DFT results

Si2N2O [Cmc21], Ti on Si's site, net spin 2 μB at charge -2 and 1 μB at charge -3, in a metastable form at charge -2 by HISS + one-dimensional multiphonon theory with HSE06 coupling (remark: one charge is never the lowest (negative U); the repulsion is overstated; such values missed their lab check badly, and real capture can be far faster) => electron capture cross section by direct multiphonon emission at 300 K for the defect in charge state -2 2.1e-24 cm²
F-substituted (2.0 N per nm², 3 F per N removed) GaN(10-10) with one F atop each top Ga and one H atop each top N, 0.99 nm² cell by r2SCAN+rVV10 (remark: a rebuilt layer, which a real surface needn't reach) => mean Bader charge before the modification, lifted surface Ga bonded to 2 F of the added atoms 1.80 e, mean Bader charge of lifted surface Ga bonded to 2 F from the added atoms, after modification 2.15 e
C_Hf near the a-HfO2/a-InGaZn4O7 interface, 1.2 Å into the amorphous HfO2 from interface 1, at a site bonded to 5 O, Fermi level at the VBM of amorphous InGaZn4O7, against graphite and hcp Hf by DFT-r2SCAN (remark: one site in one model; not checked against measurements) => ΔHf (q = 0) 7.18 eV
Si3N4 on polar Al0.25Ga0.75N surfaces, N atom (bonded to 1 H at 1.02 Å and 2 Si at 1.75 to 1.81 Å; 2.7 Å from the defect's centre; 2.2 Å into the amorphous Si3N4 from the interface at the N face (000-1) of Al0.25Ga0.75N) at an N vacancy (charge -1; 3.7 Å into the amorphous Si3N4 from the interface at the N face (000-1) of Al0.25Ga0.75N) in a stack by HSE06 ΔSCF (remark: atoms' shifts narrowly missed their lab check; one small model of the interface; includes this model's interface dipole) => N 1s binding energy minus its average over interior sites of the Al0.25Ga0.75N without the defect 0.32 eV
interstitial Ga near the interface of amorphous SiO2 on amorphous InGaZnO4 (model 2), 7.0 Å into the amorphous InGaZnO4 from interface 2, bonded to 4 O at charge +3 by DFT-HSE06 (remark: one site in one model; the defect moves or rebonds away from this site) => integrated spin density in charge state +3 0.00 μB, distance from the Ga atom to its nearest bonded neighbor, O, in the +3 charge state 1.825 angstrom, Q(Ga) from IAO analysis, charge state +3 1.06 e
uncovered (111) face of In2O3 in its bixbyite form, C atom (bonded to 3 H and Si; C-Si 1.88 Å) of intact adsorbed SiMe2(NMe2)2, coverage 0.56 per nm² by r2SCAN ΔSCF on r2SCAN+rVV10 geometries (remark: not checked against measurements) => C 1s binding energy shift relative to C bonded to 3 H and one Si in gas-phase SiMe2(NMe2)2 0.60 eV, initial-state contribution to the C 1s core-level shift relative to C bonded to 3 H and Si in gas-phase SiMe2(NMe2)2 1.51 eV, final-state contribution to the C 1s binding-energy shift relative to C bonded to 3 H and Si in gas-phase SiMe2(NMe2)2 -0.91 eV
clean m-HfO2(001), C atom (bonded to 2 H and 2 C; one of 2 alike) of intact adsorbed Ru(EtCp)2, coverage 0.95 per nm² by r2SCAN+rVV10 (remark: the surface is metastable, as it has a lower form; partly dissociated, with a bond stretched by over 18%; a bond of the surface opens) => minimum C–H bond length 1.09 angstrom, maximum bond distance r_max(C–H) 1.10 angstrom, shortest C-C bond distance 1.50 angstrom, largest bond length d(C–C) 1.53 angstrom, height along the surface normal, measured from the adsorbate-free slab's topmost heavy atom 2.5 angstrom
the gas-phase dissociative ionization e⁻ + Me2S → SMe⁺ (rearranged) + CH3 + 2 e⁻, parent molecule: dimethyl sulfide by PBE0-D3(BJ)//ωB97X-D3(BJ) (remark: not checked against measurements) => thermodynamic threshold energy at 0 K 11.04 eV